Computed values

1. 1T-titanium disulfide, Pt substituting for Ti (Pt_{Ti}), 1 in 9: rev-vdW-DF2 calculated gap between filled and empty levels 0.084 eV
2. Ga₅InN₃As₃ [P3m1, No. 156], Si substituting for N (Si_{N}) (site 1 of 3), 1 in 12: HSE06 calculated gap between filled and empty levels 0.000 eV
3. In₆NP₄As [R3, No. 146], S substituting for P (S_{P}) (site 2 of 2), 1 in 8: SOGGA11 calculated gap between filled and empty levels 0.000 eV
4. rock-salt tin selenide, Cu substituting for Sn (Cu_{Sn}), 1 in 16: AM05+U calculated gap between filled and empty levels 0.000 eV
5. PtHfS₃Se, P substituting for Se (P_{Se}) in a sheet, 25% P: LDA calculated gap between filled and empty levels 0.341 eV
6. Sn₂GeS₃Se₃ [P3m1, No. 156], Sb substituting for Se (Sb_{Se}) (site 2 of 3), 1 in 12: r2SCAN+D3(BJ) calculated gap between filled and empty levels 0.000 eV
7. Al₈AsSb₇ [P3m1, No. 156], Ge substituting for Al (Ge_{Al}) (site 6 of 8), 1 in 32: DD-r2SCANH (remark: doubtful: the step to a band edge, which was taken from another method's bands, may not hold here) calculated gap between filled and empty levels 0.000 eV
8. FeSi-type RuSi [P213], W substituting for Ru, 1 in 16: HSE06 (remark: doubtful: the moment doesn't fit the electron count, so bands are partly filled on this k-mesh) calculated gap between filled and empty levels 0.000 eV, net spin moment of the cell 0.700 μB, largest spin moment on one atom 0.276 μB